Ba₂Y₂CuPtO₈ [Pnma, #62]
functional: r2SCAN+U
Pt 5d orbital occupancy per atom: 7.7
occupied Pt 5d band center relative to the valence band maximum: -3.68 eV
O 2p orbital occupancy per atom: 5.1
occupied O 2p band center relative to the valence band maximum: -2.72 eV

α-ZrSi [Pnma]
functional: r2SCAN
Zr 4d orbital occupancy per atom: 3.3
occupied Zr 4d band centre relative to E_F: -2.36 eV
Si 3p orbital occupancy per atom: 2.9
occupied Si 3p band centre relative to E_F: -3.74 eV

CuSn₂ [Pnma, #62]
functional: r2SCAN
Cu 3d orbital occupancy per atom: 9.7
occupied Cu 3d band centre relative to E_F: -3.61 eV
Sn 5s orbital occupancy per atom: 1.6
occupied Sn 5s band centre relative to E_F: -6.88 eV
Sn 5p orbital occupancy per atom: 2.5
occupied Sn 5p band centre relative to E_F: -3.47 eV

CaSe (calcium monoselenide) [R3m, #160]
functional: r2SCAN+rVV10
Se 4p orbital occupancy per atom: 5.4
occupied Se 4p band center relative to the valence band maximum: -1.55 eV

Hf4Cu2AsP [Pm]
functional: r2SCAN
Hf 5d orbital occupancy per atom: 3.2
occupied Hf 5d band centre relative to E_F: -2.30 eV
Cu 3d orbital occupancy per atom: 9.6
occupied Cu 3d band centre relative to E_F: -3.90 eV
As 4s orbital occupancy per atom: 1.5
occupied As 4s band centre relative to E_F: -12.43 eV

Y₂Rh₅AgGe₂ [P4/mbm, #127]
functional: r2SCAN
Y 4d orbital occupancy per atom: 2.0
occupied Y 4d band centre relative to E_F: -2.90 eV
Rh 4d orbital occupancy per atom: 8.4
occupied Rh 4d band centre relative to E_F: -2.40 eV
Ag 4d orbital occupancy per atom: 9.8
occupied Ag 4d band centre relative to E_F: -4.41 eV

Nb5Ge3C [P63/mcm]
functional: r2SCAN
C 2p orbital occupancy per atom: 3.1
occupied C 2p band centre relative to E_F: -4.37 eV

LaBi₃Te₆ [P2₁/m, #11]
functional: r2SCAN+rVV10
La 5d orbital occupancy per atom: 1.9
La 4f orbital occupancy per atom: 0.2
occupied La 4f band center relative to the valence band maximum: -1.44 eV
Bi 6s orbital occupancy per atom: 2.0
occupied Bi 6s band center relative to the valence band maximum: -10.92 eV
Bi 6p orbital occupancy per atom: 2.6

La₂Bi [I4/mmm, #139]
functional: r2SCAN+rVV10
Bi 6p orbital occupancy per atom: 3.6
occupied Bi 6p band centre relative to E_F: -2.50 eV

CrBe₁₂ [I4/mmm, #139]
functional: r2SCAN
Cr 3d orbital occupancy per atom: 5.0
occupied Cr 3d band centre relative to E_F: -1.96 eV

Pu2Ti2O5S2 [I4/mmm]
functional: r2SCAN
O 2p orbital occupancy per atom: 4.8
occupied O 2p band centre relative to E_F: -5.32 eV
S 3p orbital occupancy per atom: 4.5
occupied S 3p band centre relative to E_F: -3.15 eV

La₃Pt₄As₄ [Immm, #71]
functional: r2SCAN
As 4s orbital occupancy per atom: 1.5
occupied As 4s band centre relative to E_F: -11.95 eV
As 4p orbital occupancy per atom: 3.6
occupied As 4p band centre relative to E_F: -4.21 eV

HfZrTi₂N₄ [P2/m, #10]
functional: r2SCAN
Hf 5d orbital occupancy per atom: 2.3
occupied Hf 5d band centre relative to E_F: -4.96 eV
Zr 4d orbital occupancy per atom: 2.4
occupied Zr 4d band centre relative to E_F: -4.59 eV
Ti 3d orbital occupancy per atom: 2.5
occupied Ti 3d band centre relative to E_F: -3.67 eV

ScCoAl [P6̄2m, #189]
functional: r2SCAN
Sc 3d orbital occupancy per atom: 1.9
occupied Sc 3d band centre relative to E_F: -1.90 eV
Co 3d orbital occupancy per atom: 8.0
occupied Co 3d band centre relative to E_F: -1.66 eV
Al 3p orbital occupancy per atom: 2.4
occupied Al 3p band centre relative to E_F: -2.91 eV

AcRuTlH₆ [P3m1, #156]
functional: r2SCAN
Ac 6d orbital occupancy per atom: 1.9
occupied Ac 6d band center relative to the valence band maximum: -3.71 eV
Ac 5f orbital occupancy per atom: 0.5
occupied Ac 5f band center relative to the valence band maximum: -2.97 eV
Ru 4d orbital occupancy per atom: 7.4
occupied Ru 4d band center relative to the valence band maximum: -1.95 eV

La₄RuAg [C2/c, #15]
functional: r2SCAN
Ag 4d orbital occupancy per atom: 9.7
occupied Ag 4d band centre relative to E_F: -5.27 eV

CsCrTiF6 [C2]
functional: r2SCAN+U
F 2p orbital occupancy per atom: 5.7
occupied F 2p band center relative to the valence band maximum: -6.34 eV

PtGeSb [P2₁/c, #14]
functional: r2SCAN
Sb 5s orbital occupancy per atom: 1.7
occupied Sb 5s band centre relative to E_F: -9.67 eV
Sb 5p orbital occupancy per atom: 3.2
occupied Sb 5p band centre relative to E_F: -3.58 eV

LiY₄Ru₃ [P4/mmm, #123]
functional: r2SCAN
Y 4d orbital occupancy per atom: 2.1
occupied Y 4d band centre relative to E_F: -1.74 eV
Ru 4d orbital occupancy per atom: 7.5
occupied Ru 4d band centre relative to E_F: -1.57 eV

Ca₂Pt₄GeSi₃ [P4̄m2, #115]
functional: r2SCAN
Pt 5d orbital occupancy per atom: 9.0
occupied Pt 5d band centre relative to E_F: -4.31 eV
Ge 4s orbital occupancy per atom: 1.5
occupied Ge 4s band centre relative to E_F: -9.39 eV
Ge 4p orbital occupancy per atom: 3.0
occupied Ge 4p band centre relative to E_F: -4.06 eV

Sc₅Ni₄Si₆ [Immm, #71]
functional: r2SCAN
Sc 3d orbital occupancy per atom: 2.0
occupied Sc 3d band centre relative to E_F: -2.23 eV
Ni 3d orbital occupancy per atom: 8.9
occupied Ni 3d band centre relative to E_F: -2.37 eV
Si 3p orbital occupancy per atom: 3.2
occupied Si 3p band centre relative to E_F: -3.40 eV

KCu2(SO4)2(OH)2 [C2/m]
functional: r2SCAN
S 3p orbital occupancy per atom: 1.2
occupied S 3p band center relative to the valence band maximum: -6.70 eV
O 2p orbital occupancy per atom: 4.9
occupied O 2p band center relative to the valence band maximum: -3.64 eV

LaHO (lanthanum hydride oxide) [P4/nmm, #129]
functional: r2SCAN
La 5d orbital occupancy per atom: 1.3
occupied La 5d band center relative to the valence band maximum: -2.10 eV
La 4f orbital occupancy per atom: 0.2
occupied La 4f band center relative to the valence band maximum: -1.28 eV
O 2p orbital occupancy per atom: 4.7
occupied O 2p band center relative to the valence band maximum: -1.90 eV

TiAu₂Zn₂ [Cmcm, #63]
functional: r2SCAN
Ti 3d orbital occupancy per atom: 3.2
occupied Ti 3d band centre relative to E_F: -1.96 eV
Au 5d orbital occupancy per atom: 9.7
occupied Au 5d band centre relative to E_F: -5.30 eV
Zn 3d orbital occupancy per atom: 10
occupied Zn 3d band centre relative to E_F: -7.73 eV